DFT results

Calculations on CaZnGe₂O₆ [C2/c, No. 15] with r²SCAN yield a distance to the next valence band of 0.00 eV.
Calculations on hexagonal SrNiO3 [P63/mmc] with r2SCAN+U yield a distance to the next valence band of 0.26 eV.
With r2SCAN+rVV10, we obtain for Ba₂OSe [I4̄2d, No. 122] a distance to the next valence band of 0.00 eV.
With r2SCAN+rVV10, we obtain for Ba₃NdInS₆ [R3̄c, No. 167] a distance to the next valence band of 0.00 eV.
With r²SCAN, we obtain for Rb₃VO₃S [P2₁/m, No. 11] a distance to the next valence band of 0.00 eV.
Calculations on C₂H₆NI₂ [P1̄, No. 2] with r2SCAN+rVV10 yield a distance to the next valence band of 0.30 eV.
Calculations on Li₂BiSbSe₄ [P2/m, No. 10] with r²SCAN yield a distance to the next valence band of 0.51 eV.
With r2SCAN+rVV10, we obtain for RaErAgTe3 [Cmcm] a distance to the next valence band of 0.02 eV.
With r2SCAN+rVV10, we obtain for C₁₃H₁₈N₂OS [Cc, No. 9] a distance to the next valence band of 0.04 eV.
Calculations on PbCd(BO₃)₂ [R3̄, No. 148] with r²SCAN yield a distance to the next valence band of 0.35 eV.
Calculations on Zn₂AuInS₄ [I4̄2m, No. 121] with r²SCAN yield a distance to the next valence band of 0.00 eV.
Calculations on BiGaSnO₅ [C2/c, No. 15] with r²SCAN yield a distance to the next valence band of 0.47 eV.